{"formula": "clean iridium (111) surface", "case": "ordered monolayer of the thiol C11H24OS (R-SH → RS* + ½ H2, R = 11-hydroxyundecyl), 2-molecule cell, 4.49 molecules/nm²", "xc": "BEEF-vdW on rev-vdW-DF2 geometries", "remark": "not checked against measurements", "work function of the uncoated surface [eV]": 5.72}
{"formula": "clean aluminum (111) surface", "case": "ordered monolayer of the thiol C10H5F17S (R-SH → RS* + ½ H2, R = 1H,1H,2H,2H-perfluorodecyl), 1-molecule cell, 2.9 molecules/nm²", "xc": "r2SCAN+rVV10 on rev-vdW-DF2 geometries", "remark": "not checked against measurements", "work function of the uncoated surface [eV]": 4.13}